- c-indium oxide, Mg substitutional on In adjacent to a Hf substitutional on In, charge +1, spin 1/2, on the In site with 6 O at a mean 2.18 Å and the In site with 6 O at a mean 2.19 Å, about C1 symmetry, nucleus: In with 6 O at 2.13 to 2.19 Å, 2.19 Å from the atom with the most spin: DD-PBE0 on HSE06 geometries (remark: the isotropic part lacks core polarization) isotropic part of the ¹¹⁵In hyperfine interaction -159 MHz, ¹¹⁵In anisotropic HF coupling A_aniso (A∥ = A_iso + 2A_aniso) -4.02 MHz